Calculated properties

Formula	Space group	Functional	Wavelength of the dip in reflectivity [nm]	Reflectance R(λ_dip) [%]
Zn2Pd3Ta	P4/mmm, tetragonal	r2SCAN meta-GGA	450	48
In2Au4CaSr	R-3m, rhombohedral	r2SCAN meta-GGA	410	31
Sc4RhPt2Zn	R-3m	r2SCAN meta-GGA	430	26
1T-CoTe2	-	r2SCAN+rVV10	720	49
TaH2	Fm-3m, cubic	r2SCAN meta-GGA	480	41
Sc2InSe4	Cmcm	r2SCAN meta-GGA	700	29
GaAuMg2Ba	I4mm, tetragonal	r2SCAN meta-GGA	720	61
Ag3PtLa4	Pmm2, orthorhombic	r2SCAN meta-GGA	400	37
TaTe3	Cmcm	r2SCAN+rVV10	700	40
Cu9BaGe4	I4/mcm, tetragonal	r2SCAN meta-GGA	700	60
InPt3Mg2Ca3	Amm2, orthorhombic	r2SCAN meta-GGA	420	38
InPd12Mg3	P4/mmm, tetragonal	r2SCAN meta-GGA	540	58
SrRuRhSb2	I-4m2	r2SCAN meta-GGA	430	34
ZrInTe2	R3m, rhombohedral	r2SCAN+rVV10	520	32
RhLi	P-6m2, hexagonal	r2SCAN meta-GGA	580	63
GaZn3Mg4	R-3m, rhombohedral	r2SCAN meta-GGA	520	66
MgPdCuSi	F-43m	r2SCAN meta-GGA	700	16
Rh2VNb	P4/mmm, tetragonal	r2SCAN meta-GGA	690	59
TaZr2C3	I4/mmm, tetragonal	r2SCAN meta-GGA	720	30
Ni2TmB2C	I4/mmm, tetragonal	r2SCAN meta-GGA	490	47
TiBaTe3	P63/mmc, hexagonal	r2SCAN+rVV10	650	30
Ir6ZrSc5	Immm, orthorhombic	r2SCAN meta-GGA	420	32
AlY2LaC	P4/mmm, tetragonal	r2SCAN meta-GGA	400	43
HfRuAl	P-62m	r2SCAN meta-GGA	700	44
CoNi2InC	P4/mmm	r2SCAN meta-GGA	430	31
YAl2	P63/mmc	r2SCAN meta-GGA	740	52
AgAu2Cd4	R-3m	r2SCAN meta-GGA	480	56
AlIr3Sc4	P4/mmm, tetragonal	r2SCAN meta-GGA	460	31
Sc2RhPd	P4/mmm	r2SCAN meta-GGA	410	26
MgZnAl4	Pmmm	r2SCAN meta-GGA	740	83
VMoIrSi	F-43m	r2SCAN meta-GGA	470	59
HfNi5Si	P4/mmm	r2SCAN meta-GGA	450	54